Simulation summary

| crystal | space group | case | theory | result |
|---|---|---|---|---|
| SnNb₂O₇ | No. 8 | - | r2SCAN | ρ 4.94 g/cm³; energy above the convex hull of competing phases 59 meV atom⁻¹; cohesive energy Ec 6.13 eV per atom |
| LaMoN3 | I23 | no spin | r2SCAN | ρ 7.06 g/cm³; cohesive energy Ec 5.83 eV per atom |